## tetragonal Co<sub>2</sub>CuIn<sub>2</sub> (I4/mmm, No. 139)
PET-OMat-S (machine-learned potential) results
formation energy: 0.15 eV per atom

## K2CdTiO4 (I-4)
PBEsol+DMFT results
largest lasting moment of a d shell in the paramagnet: 0.004 μB
largest instantaneous moment of a d shell: 1.222 μB

## rhombohedral CaSnC<sub>2</sub>O<sub>6</sub> (R-3, No. 148)
LDA results
mean electron effective mass: 1.15 electron masses

## tetragonal SrZn<sub>6</sub> (P4/mmm, No. 123)
PET-OMat-S (machine-learned potential) results
formation energy: -0.06 eV per atom

## orthorhombic C<sub>3</sub>H<sub>3</sub>IO<sub>2</sub> (Cmce, No. 64), pressure: 1.5 GPa
vdW-DF-cx results
hole mass (harmonic mean over directions): 2.250 m_e

## triclinic C<sub>6</sub>H<sub>8</sub>Al<sub>2</sub>O<sub>4</sub> (P-1, No. 2)
rVV10 results
bulk modulus: 24 GPa

## ZrNbTa2Ge2 (P4mm)
r2SCAN results
formation energy: -0.53 eV per atom

## TlMgSbBr6 (P312)
v2-sregTM results
mean electron effective mass: 1.17 electron masses

## CoPt3Al12 (P4/mmm), -2.25% biaxial strain in the (001) plane
r2SCAN results
remark: doubtful
energy relative to the unstrained cell: 13.92 meV/atom

## tetragonal Li<sub>2</sub>TiF<sub>6</sub> (P4<sub>2</sub>/mnm, No. 136), +0.8% (100) biaxial strain
HSE06 results
theoretical smallest direct gap: 6.688 eV

## orthorhombic C<sub>5</sub>H<sub>7</sub>I<sub>2</sub>N<sub>5</sub> (Pnma, No. 62)
sX-LDA results
theoretical smallest direct gap: 2.608 eV

## cubic WTlCl<sub>6</sub> (F-43m, No. 216)
vdW-DF3-opt1 results
volume: 27.4 Å³ per atom

## La2CuAu3Sn4 (P-4m2), +0.8% biaxial strain in the (110) plane
MACE-MPA-0 (machine-learned potential) results
volume: 24.5 Å³ per atom

## Ru4FeAl3 (P4/mmm)
rev-vdW-DF2 results
remark: doubtful: it includes the strain energy of another functional's geometry
formation energy: -0.47 eV per atom

## Cu2Al3 (P-3m1), -0.8% biaxial strain in the (10-10) plane
EAM (force field) results
energy relative to the unstrained cell: 0.127 meV/atom
mean in-plane stress, positive in tension: -0.102 GPa

## monoclinic Ag<sub>3</sub>Cl<sub>5</sub> (C2/m, No. 12)
PBEsol results
volume: 23.5 Å³ per atom

## SrCaFeN2 (C2/m)
PBEsol0 results
theoretical smallest direct gap: 3.005 eV
largest spin moment on one atom: 3.209 μB

## pyrite-type PtP2 (Pa-3)
HSE03 results
theoretical smallest direct gap: 1.943 eV

## Sr2HfTiSe6 (P4mm)
LDA results
density of states within about 0.2 eV of the Fermi level: 0.192 states/eV per atom

## tetragonal Ir<sub>2</sub>Ni<sub>2</sub>Cu<sub>2</sub>AlGa<sub>5</sub> (I4mm, No. 107)
PET-OMAD-S (machine-learned potential) results
volume: 12.9 Å³ per atom

## monoclinic Ag<sub>9</sub>Cu (C2/m, No. 12)
r2SCAN results
volume: 16.8 Å³ per atom

## trigonal RbTlHg<sub>2</sub>Sb<sub>2</sub> (P-3m1, No. 164)
MACE-MPA-0+D3(BJ) (machine-learned potential) results
volume: 32.7 Å³ per atom

## tetragonal RuCrIr<sub>6</sub> (P4/mmm, No. 123)
PET-OMat-S (machine-learned potential) results
remark: not the ground state
shear modulus (Hill average): 203.7 GPa
Young's modulus (Hill average): 503.5 GPa
highest zone-centre vibration of the computed cell: 249.1 cm⁻¹
Poisson's ratio (Hill average): 0.236
longitudinal speed of sound in a polycrystal: 5.541 km/s
transverse speed of sound in a polycrystal: 3.257 km/s

## trigonal Rb<sub>2</sub>CuVCl<sub>6</sub> (P-3m1, No. 164)
PBEsol+SOC results
net magnetic moment: 0.20 μB per atom